Q: What does DFT-PBEsol give for neutral $\mathrm{O_{i}}$ in intermetallic Mg$_{2}$YAg (Cmcm) (periodic cell with 32 atoms)?
A: The density of states within about 0.4 eV of the Fermi level is 0.595 states/eV per atom.

Q: What does rVV10 give for ScHI$_{2}$ (R3m)?
A: The shear modulus (Hill average) is 15.98 GPa, the Young's modulus (Hill average) is 41.01 GPa, the elastic constant C11 is 85.33 GPa, the elastic constant C12 is 31.58 GPa, the elastic constant C13 is 9.08 GPa and the elastic constant C33 is 40.76 GPa.

Q: What does vdW-DF3-opt2 give for a (110) slab of intermetallic Ti$_{2}$NbSn (Cmcm) (10.4 Å thick film) (remark: doubtful: it includes the strain energy of another functional's geometry)?
A: The surface energy is 1.73 J/m².

Task: estimate the DFT (LDA) result for neutral $\mathrm{Mg_{Pt}}$ (site 1 of 4) in intermetallic Mg$_{2}$ZrPt$_{9}$ (P4/mmm) (periodic cell with 24 atoms).
Answer: density of states within about 0.4 eV of the Fermi level 0.610 states/eV per atom